Q: What does DFT-PBE give for Zr$_3$P$_2$S$_3$ [P$\bar{6}$2m] (uniaxial strain ε = -0.5% along [0001])?
A: The volume is 19.9 Å³ per atom.

Q: What does rigid-ion Morse (force field) give for h-BN-type MgO (uniaxially strained by +2.25% along [0001], zero transverse strain)?
A: The elastic strain energy is 3.957 meV atom⁻¹ and the σ (uniaxial, tension positive) is 4.754 GPa.

Q: What does PET-MAD-S 1.6 (machine-learned potential) give for SnSi$_5$Ge$_6$ [C2]?
A: The ΔH$_f$ is 0.03 eV/atom.

Task: estimate the DFT-PBEsol result for RbC8 [P6/mmm] (+2% biaxial strain in the (0001) plane).
Answer: volume 13.6 Å³ per atom

Task: estimate the revTPSS result for CdHgZnS$_3$ [Imm2].
Answer: computed band-gap energy 0.87 eV

Task: estimate the r²SCAN+rVV10 result for Li$_2$BiSbS$_4$ [Pmma] (at a pressure of 1 GPa).
Answer: volume 20.3 Å³ per atom

Q: What does PET-OMat-S (machine-learned potential) give for FeCoPd$_2$ [F$\bar{4}$3m]?
A: The elastic constant C$_{11}$ is 135.4 GPa, the elastic constant C$_{12}$ is 178.8 GPa and the elastic constant C$_{44}$ is 73.35 GPa.

Q: What does DFT-PBEsol give for an ultrathin sheet of ZrSnSe$_4$ (-2.4% equibiaxial in-plane strain) (remark: without LO-TO splitting)?
A: The highest optical phonon frequency at Γ is 252 cm-1.